a free-standing (-101) film of 8 cation layers cut from monoclinic (P21/c) HfO2 (with 1 × (O replaced by 2 F) on each face per 35 Å² cell) was studied in HSE06 on r2SCAN+rVV10 geometries (remark: not checked against measurements), where its specific surface energy (mean of both faces, relative to the crystal and free HF and H2O at 0 K) equals 0.2 J/m^2, its total energy referenced to the monoclinic (P21/c) bulk crystal and isolated HF and H₂O at T = 0 K equals 51.2 meV per cation, its energy of the exchange reaction between the bare film and HF, evolving H₂O, per O replaced by 2 F (negative if exothermic) equals -2.767 eV, its vacuum-level difference ΔE_vac between the two sides (absolute value) equals 0.00 eV and its ionization potential change ΔI compared with the bare slab (bulk valence band top to vacuum level, both faces averaged) equals 1.79 eV. Within one-shot HSE06 on r2SCAN+rVV10 orbitals and geometries, a freestanding (1̄11)-oriented monoclinic ZrO₂ (P21/c) thin film with a thickness of 5 cation layers (surface peroxide formed by adding 1 O to each face of the 44 Å² cell) (remark: not checked against measurements) is found to have a specific surface energy (mean of both faces, relative to the crystal and free O2 at 0 K) of 1.2 J/m^2, an E − E_ref (ref.: bulk monoclinic P21/c with isolated O₂ at 0 K) of 321.0 meV per cation, a chemisorption energy per O from O₂ as a peroxo species on the bare film (negative when favoured) of 0.320 eV and an ionization potential change ΔI compared with the bare slab (bulk valence band top to vacuum level, both faces averaged) of 0.21 eV. Within HSE06 on r2SCAN+rVV10 geometries, an isolated slab with 6 metal-atom layers built from bulk P42/nmc Hf₀.₅Zr₀.₅O₂ in the (001) orientation (planes indexed in a 3.6 × 3.6 × 5.2 Å lattice, alternating hafnium and zirconium planes, NH replacing oxygen at 2 site(s) per 26 Å² on each face) (remark: not checked against measurements; it may have no barrier to the lower form; only metastable) is found to have a specific surface energy (mean of both faces, relative to the crystal and free NH3 and H2O at 0 K) of 2.7 J/m^2, a total energy referenced to the monoclinic (P21/c) bulk crystal and isolated NH₃ and H₂O at T = 0 K of 838.7 meV per cation and an E_sub per O replaced by NH (referenced to the clean slab, NH₃ consumed, H₂O formed, negative if favored) of 1.104 eV.